DFT results

ruthenium monoboride (P63/mmc) by PET-OMat-S (machine-learned potential) => energy relative to the P-6m2 structure 89.79 meV/atom
FeSi-type chromium monosilicide by r2SCAN => lowest optical phonon at the zone centre (negative if imaginary) 162.2 cm⁻¹
AlPtSc (P-62m) by PET-MAD-S 1.6 (machine-learned potential) => volume 17.5 Å³/atom
HgSn2ZnTe4 (C2/m) by HSE06 => density of states within about 0.2 eV of the Fermi level 0.332 states/eV per atom
Au2Sc2C (R-3m) by PET-OMat-S (machine-learned potential) => elastic constant C44 45.76 GPa, Poisson's ratio (Hill average) 0.322, longitudinal speed of sound in a polycrystal 4.057 km/s, transverse speed of sound in a polycrystal 2.081 km/s, elastic Debye temperature 267.6 K
CaLaSe2 (R-3m) by r2SCAN+SOC => volume 27.2 Å³/atom
InMn (P6/mmm), +2% [11-20] uniaxial strain by r2SCAN => lattice constant a 5.613 Å, lattice constant c 4.684 Å, density 6.536 g/cm³, mean distance to the nearest neighbour 2.822 Å, shortest distance from In to its first shell of neighbours 2.807 Å, longest distance from In to its first shell of neighbours 3.267 Å
Ga2Cr5Ti (P-4m2) by SOGGA11 => calculated band gap 0.00 eV
GaAlCu2Te4 (I-4) by PBEsol+D3 (remark: doubtful: it includes the strain energy of another functional's geometry) => energy of mixing from CuAlTe2 and CuGaTe2 in the I-42d structure 0.558 meV/atom
yttrium orthoscandate (R3c) by PBEsol => mean electronic relative permittivity 4.564, long-wavelength refractive index (mean over directions) 2.136, birefringence (extraordinary less ordinary index) -0.068
Al2PN (P4/mmm) by HSE06 => volume 12.3 Å³/atom
Zr3Se4Te2 (P-3m1), in the Sn3Se4Te2 lattice by HISS => calculated smallest direct gap 1.019 eV
Cu2AuHf3 (P4/mmm) by HSE06 => energy of formation -0.16 eV/atom
Mg4SSe2Te (P-4m2), +1.6% [110] uniaxial strain by r2SCAN => volume 27.1 Å³/atom
Be3MgH4F4 (C2) by PET-MAD-S 1.6 (machine-learned potential) => bulk modulus 9 GPa
AlAgPdPt (P4mm) by MS-PBEl => energy of formation -0.67 eV/atom
FeMn2Ti3 (P4/mmm) by MACE-MPA-0 (machine-learned potential) => lowest optical phonon at the zone centre (negative if imaginary) 114.7 cm⁻¹
FeRh2In (P4/mmm), at 12 GPa by PBEsol (remark: without LO-TO splitting) => top optical phonon 247 cm-1
HfZrMoRh (P4mm) by PBEsol => volume 17.4 Å³/atom
SnCuPtMg (F-43m) by PBEsol+SOC (remark: without LO-TO splitting) => top optical phonon 254 cm-1
In3AuAs2Te2 (P-4m2), [110], [001] shear strain component = +2.25% by PBEsol => energy relative to the unstrained cell 1.280 meV/atom, shear stress 0.593 GPa
Sn5S2Se2Te (R3m), (10-10) in-plane biaxial strain of -2.4% by PET-OMat-S (machine-learned potential) (remark: without LO-TO splitting) => top optical phonon 220 cm-1
Mo4Rh3Pt (Fmm2) by LDA => density of states within about 0.2 eV of the Fermi level 0.650 states/eV per atom
ordered Ge0.5Si1.5C3 (Cm), at 5 gigapascals by r2SCAN+SOC => calculated band gap 0.00 eV
ordered Mg0.2Cd0.8O (I-4), -2.25% [001] uniaxial strain by LDA => calculated smallest direct gap 0.175 eV
Sn3NbTa2Se6 (P-62m) by HSE06 (remark: doubtful: the k-mesh, or the interpolation on it, may be too coarse) => density of states within about 0.4 eV of the Fermi level 0.344 states/eV per atom, energy of mixing from TaSnSe2 and NbSnSe2 in the P-6m2 structure -1.187 meV/atom
AgNi5 (P4/mmm) by r2SCAN => net moment 0.59 μB/atom
GaPt7 (Fm-3m) by LDA (remark: doubtful: it includes the strain energy of another functional's geometry) => energy of formation -0.20 eV/atom
Ga2BP3 (Imm2) by optB88-vdW => calculated band gap 0.88 eV
Ga6PAs3Sb2 (P3m1) by r2SCAN => lattice constant a 4.080 Å, lattice constant c 20.24 Å, density 5.222 g/cm³, mean distance to the nearest neighbour 2.468 Å
Sn2Al3PtY3 (P-62m), in the Y3CoAl3Sn2 lattice by HSE12s => density of states within about 0.2 eV of the Fermi level 0.400 states/eV per atom
AlGaHgSeTe3 (P1) by r2SCAN => volume 31.3 Å³/atom